Calculated properties

[DFT (r2SCAN)] Sr3TiGe2O9 (space group P-3m1), at 600 K: a-axis lattice thermal conductivity of a single 100 nm grain = 4.0 W/m-K, grain-interior phonon thermal conductivity parallel to b at 100 nm grain size = 4.0 W/m-K, lattice thermal conductivity along the c axis within a single 100 nm grain = 3.8 W/m-K
[r2SCAN+U] CsFeMo2O8 (space group P-3): square root of the per-axis mean-square displacement (MSD) of Cs at 298 K = 0.151 Å, square root of the per-axis mean-square displacement (MSD) of Fe at 298 K = 0.111 Å, square root of the per-axis mean-square displacement (MSD) of Mo at 298 K = 0.109 Å, square root of the per-axis mean-square displacement (MSD) of O at 298 K = 0.148 Å